DFT (PBE) gives tetragonal CsThRu₄As₄ [P4/mmm, no. 123] a density of 8.10 g/cm³, a cohesive energy of 5.11 eV/atom and a states at Fermi level of 0.71 per eV per atom.

DFT (PBE) predicts that orthorhombic La₉InN₆ [Cmmm, no. 65] has a density of 6.67 g/cm³, a cohesive energy of 5.58 eV/atom and a states at Fermi level of 0.52 per eV per atom.